{"formula": "Li3AlGa2O6", "sg": "C2/m", "xc": "r²SCAN", "remark": "doubtful: it includes the strain energy of another functional's geometry", "energy relative to the composition-weighted average of LiAlO2 and LiGaO2 in their R-3m forms [meV/atom]": 8.006}
{"formula": "Sc5Zn4Al", "sg": "P4/mmm", "xc": "PET-OMat-S (machine-learned potential)", "remark": "without LO-TO splitting", "highest optical phonon frequency at Γ [cm-1]": 268}
{"formula": "Na2HgF4", "sg": "C2/m", "case": "(010) surface, 8.5 Å film", "xc": "HSE06", "conduction band minimum below the vacuum level [eV]": 3.5}
{"formula": "NbMo5", "sg": "C2/m", "case": "substitutional W on the Nb site, 1 out of 6", "xc": "TM", "remark": "doubtful: it includes the strain energy of another functional's geometry", "substitution energy [eV]": 0.2}
{"formula": "In2Ga4P3As3", "sg": "P1", "case": "substitutional Mg on the In site (next to 2 As and 2 P), 1 out of 4", "xc": "r²SCAN", "remark": "doubtful", "substitution energy [eV]": -0.1}
{"formula": "In2Ga2Al3Sb7", "sg": "Imm2", "case": "neutral Sb-on-In antisite defect, relative to the pure elements, supercell of 28 atoms", "xc": "HSE06", "E_f [eV]": 1.8}
{"formula": "La2Ni2O5(101)", "sg": "P4_2/m", "case": "t_film = 8.3 Å", "xc": "HSE06", "surface energy σ [J m⁻²]": 1.2}
{"formula": "AlN", "sg": "Fm-3m", "case": "Er substituting for Al, 12.5% Er", "xc": "PBEsol", "length of lattice vector a [Å]": 4.170, "average nearest-neighbor distance at the 6-coordinate dopant site [Å]": 2.197, "relative variation of the volume per atom [%]": 9.556}
{"formula": "La2Zn4InGa3", "sg": "P-4m2", "case": "neutral Zn monovacancy (site 1 of 3), relative to the pure elements, supercell of 30 atoms", "xc": "PET-OMat-S (machine-learned potential)", "E_f [eV]": 1.3}
{"formula": "K4Ta3BiO12", "sg": "Im-3m", "xc": "r²SCAN", "remark": "doubtful", "theoretical band gap [eV]": 1.2}
{"formula": "EuTiO3Cl", "case": "(100)-oriented slab, ≈9 Å thick, O → Se substitution at the outermost O sites", "xc": "r²SCAN", "WF [eV]": 6.4}
{"formula": "Ga2SiO5", "sg": "Cmcm", "xc": "r²SCAN+D4", "harmonic mean of the directional hole effective masses [m₀]": 1.501}